Calculated properties

Formula  Symmetry  Case  Functional  Remark  Result
gaseous TeO2Cl2  -  name: dichlorodioxotellurium  binary-encounter-Bethe (BEB) theory on Hartree-Fock orbitals with an ωB97M-V threshold  not checked against measurements  σ_ion (total, electron impact, 12 eV) 0.0169 Å²; σ_ion (total, electron impact, 15 eV) 0.470 Å²; σ_ion (total, electron impact, 20 eV) 2.84 Å²
reaction MoO2Cl2(g) + 3/2 H2(g) + NH3(g) → MoN(s) + 2 HCl(g) + 2 H2O(g)  -  -  rev-vdW-DF2  this method missed its lab check, putting depositions too far uphill  electronic energy change of the reaction, ΔE 0.21 eV; Gibbs free energy of reaction at 200 °C and 1 bar partial pressure of each gas 0.00 eV; Gibbs free energy of reaction at 300 °C and 1 bar partial pressure of each gas -0.06 eV; Gibbs free energy of reaction at 400 °C and 1 bar partial pressure of each gas -0.11 eV
reaction 178/5 CuAl(s) + Cu(hfac)2(g) → 61/15 Cu9Al4(s) + 4/3 Al2O3(s) + 19/6 Al4C3(s) + 4 AlF3(s) + 1/2 CH4(g)  -  hfac: hexafluoroacetylacetonate  rev-vdW-DF2  this method missed its lab check, putting depositions too far uphill  electronic energy change of the reaction, ΔE -48.49 eV; Gibbs free energy of reaction at 200 °C and 1 bar partial pressure of each gas -46.84 eV; Gibbs free energy of reaction at 300 °C and 1 bar partial pressure of each gas -46.42 eV; Gibbs free energy of reaction at 400 °C and 1 bar partial pressure of each gas -46.05 eV
the reaction Cu(Me-amd)* → Cu* + Me-amd* on Al-terminated θ-CuAl2(001) precovered with 2.7 CH3CH(CH2)CH3 per nm²  -  1.46 nm² cell, Me-amd: N,N'-dimethylacetamidinate  harmonic transition-state theory on optB88-vdW//rev-vdW-DF2  the same calculation in rev-vdW-DF2 missed its lab check on clean surfaces' barriers; the surface itself rearranges; the saddle has no imaginary mode on a rigid slab; the search may have missed a lower arrangement of the layer; may be too fast, as any rise to the separated fragments isn't counted  log10 k_fwd (s⁻¹) at 200 °C 11.4; log10 k_fwd (s⁻¹) at 300 °C 11.6; log10 k_fwd (s⁻¹) at 400 °C 11.7
aqueous reaction in which the HO2⁻ anion oxidizes the silicon–germanium bond of the SiGe model cluster SiH2(GeH3)-GeH3  -  2 extra explicit H2O, [etchant] = 1 M, multistep oxidation pathway  r²SCAN-D4/SMD//B3LYP-D4  this method missed its lab check; the change with temperature is unreliable; ωB97M-V's barriers for Ge and SiGe are far above those from measured etch rates  log10 of the pseudo-first-order Eyring rate constant per bond in s⁻¹ at 80 °C and 1 mol/L etchant 6.6
Zn single atom + V_Te(top) + V_Te(bottom), same column, in free-standing 1H-MoTe2 monolayer  -  -  HSE06+rVV10 on r²SCAN+rVV10 geometries  the same calculation in r2SCAN+rVV10 missed its lab check; the path didn't fully converge; may not be converged  energy of the transition state for crossing the sheet, with the free atom as zero -0.66 eV; transition-state energy of through-layer migration, adatom on the pristine layer as reference -0.40 eV
Mg3CdTe4  P-43m  F on Te's site, an ordered alloy  HSE06  -  shortest F–Mg bond length, q = +1 1.91 angstrom; F dopant offset from the lattice site at q = +1 1.11 angstrom; shortest F–Mg bond length, q = -1 1.90 angstrom; F dopant offset from the lattice site at q = -1 1.52 angstrom
rock-salt Al0.67Sc0.33N co-doped with 8.33 at.% Ca and 8.33 at.% Ti (cation basis)  -  σ = 0, single SQS configuration, Al24Sc16Ti4Ca4N48  LDA  the same calculation in r2SCAN+rVV10 missed its lab check  energy difference from the wurtzite phase, E − E_wurtzite -38.6 meV per formula unit
2H-AlN  -  nearest-neighbor V_N–Ca_Al pair, charge -1, spin 1/2, about C1 symmetry, nucleus: N with 4 Al at 1.88 Å, 1.88 Å from the atom with the most spin  HSE06  -  atomic p spin population ρp (PAW sphere) 0.020 electrons
4H-SiC  P63mc  nearest-neighbor N_C–Mg_Si pair, 4H polytype, charge -1, on the Si site with 4 C at 1.88 to 1.89 Å and the C site with 4 Si at 1.88 to 1.90 Å, atom: Si with 1 N at 1.82 Å and 3 C at 1.87 to 1.88 Å, 1.8 Å from the defect  PBEsol ΔSCF on r²SCAN geometries  such values missed their lab check; the frozen core may make Si's shifts 10 to 20% too large  Si 2p XPS chemical shift vs. the equivalent site in the defect-free crystal 0.22 eV; Si 2p BE shift referenced to the mean over Si sites in the pristine host 0.20 eV
gas-phase reaction of the N,N'-dimethylacetamidinate complex Ir(Me-amd)(CO)2 with CH3OH to form Ir(CH3O)(CO)2 and N,N'-dimethylacetamidine  -  HMe-amd: N,N'-dimethylacetamidine, Me-amd: N,N'-dimethylacetamidinate  PBE0-D3(BJ)//ωB97X-D3(BJ)  the same calculation in ωB97M-V missed its lab check on transition metals' reaction enthalpies  ΔH_rxn at 298 K 125.8 kJ mol⁻¹
amorphous In-Zn oxide (In:Zn = 2:1)  -  O atom (bonded to 3 In; 2.09 Å from the defect) at interstitial H (charge -1; as a hydroxyl; nearest metals In at 2.4 Å, In at 2.7 Å, In at 2.7 Å, In at 3.3 Å and In at 3.4 Å)  HSE06 on r²SCAN geometries  such values missed their lab check; a learned potential made the glass; it may ionize in a larger cell; metals trap two of the electrons, and in HSE06 such forms are almost never as stable as charge +1  ¹⁷O quadrupole coupling C_Q (eQV_zz/h) 5.00 MHz
non-crystalline In-Ga oxide of metal composition In:Ga = 1:2  -  O atom (bonded to 2 In and 1 Ga at 1.79 to 2.12 Å), sample 3, generated by quenching, no defect introduced  HSE06 on r²SCAN geometries  such values missed their lab check; a learned potential made the glass; the sign means little, as η is near 1  ¹⁷O quadrupole coupling C_Q (eQV_zz/h) 5.14 MHz
nickel silicide (Ni2Si)  Pnma  Mg_Ni center, lowest-energy inequivalent site, rich limits bounded by the elemental phases or spontaneous vacancy formation, competing compounds not considered  PBEsol on r²SCAN geometries  not checked against measurements  defect formation energy of dissolved Mg, Ni-rich chemical potentials, bulk Mg reference 1.33 eV; defect formation energy of dissolved Mg, Si-rich chemical potentials, bulk Mg reference 0.39 eV
the reaction Si3H8* → SiH3SiH2SiH2* + H* on Si-terminated tetragonal MoSi2(112) precovered with 2.4 (CH3)3CN per nm²  -  1.65 nm² cell  harmonic transition-state theory on rev-vdW-DF2  this method missed its lab check on clean surfaces' barriers  log10 k_fwd (s⁻¹) at 200 °C 2.0; log10 k_fwd (s⁻¹) at 300 °C 3.6; log10 k_fwd (s⁻¹) at 400 °C 4.7; log10 of the site-normalized backward rate constant in s⁻¹ at unit coverages, 300 °C -1.8; log10 of the probability of reaction per impinging gas molecule at 300 °C, provided the layer does not block it -9.7
clean Si0.5Ge0.5(001) with the 2×1 reconstruction  -  band of the rock of SiH3 bonded to Si (2 modes per cell) at the reacting site after the step Si2H6(g) → Si2H5* + H* (at the two atoms of one dimer (bare Si and bare Si)), 2.5 nm² supercell  r²SCAN+rVV10  the product may have lower forms  harmonic wavenumber of the lowest mode in the band 498 cm-1; highest harmonic normal-mode frequency within the band 518 cm-1; harmonic frequency (E ⊥ surface) 498 cm-1; harmonic vibrational wavenumber for polarisation in the surface plane 518 cm-1
AlI2_ads + CuI_ads → AlI3_ads + Cu_ads on mixed Al/Cu-terminated η2-CuAl(001) (b < c < a)  -  -  r²SCAN+rVV10//rev-vdW-DF2  the same calculation in rev-vdW-DF2 missed its lab check; a lower path, on which other bonds change too, may exist  Ea relative to separately adsorbed reactants 1.02 eV
GaP (F-43m) with 6.25% of the P atoms replaced by C (1.5×10²¹ cm⁻³)  -  non-SOC calculation, ordered array of neutral impurities, host at its undoped r2SCAN lattice constants  r²SCAN  not checked against measurements  free-hole count per dopant 1
rhombohedral BaTiO3  R3m  Cr on Ba's site  HSE06  less sure for a partly filled d or f shell; a charge may not be stable; the host's gap is unsure; this method missed its lab check  (+4/+3) charge transition level above the VBM 0.17 eV
wurtzite CdS  P63mc  Se_S center, atoms exchanged with reservoirs of the pure elements  HSE06  not checked against measurements  formation energy (EF = Eg/2) 0.12 eV; energetically most favorable charge state, Fermi level halfway between VBM and CBM 0.00 e; defect formation energy of the 0 charge state for EF at the valence band edge 0.12 eV
non-crystalline Ga2O3  -  O atom (bonded to 2 Ga at 1.84 to 1.90 Å), sample 5, generated by quenching, no defect introduced  HSE06 on r²SCAN geometries  such values missed their lab check; a learned potential made the glass; the sign means little, as η is near 1  ¹⁷O quadrupole coupling C_Q (eQV_zz/h) 5.38 MHz
wurtzite GaN  P63mc  nearest-neighbor Ga_i–Cd_Ga pair, charge +2, atom: N with 3 Ga at 1.88 to 1.96 Å and 1 Cd at 2.05 Å, 2.1 Å from the defect  PBEsol ΔSCF on r²SCAN geometries  such values missed their lab check  binding-energy shift of the N 1s photoemission peak from its position in the defect-free material 0.16 eV
baddeleyite (ZrO2)  -  nearest-neighbor F_i–Ge_Zr pair, charge 0, spin 1/2, about C1 symmetry, nucleus: Zr with 8 O at 2.05 to 2.38 Å, 2.23 Å from the atom with the most spin  DD-PBE0 on HSE06 geometries  a lower, rearranged state exists; the isotropic part is numerically unsure by about 3 MHz; the isotropic part lacks core polarization  ⁹¹Zr isotropic hyperfine coupling constant 12.8 MHz
HfZrO4  Pc  vacancy of O next to interstitial H, on the O site with 1 Hf + 2 Zr neighbours at a mean 2.11 Å, net spin 1 μB at charge -2 and 0 μB at charge -3  DD-r²SCAN  the host itself traps this carrier about as well  (−2/−3) charge transition level above the VBM 5.87 eV; (−2/−3) charge transition level below the CBM 0.46 eV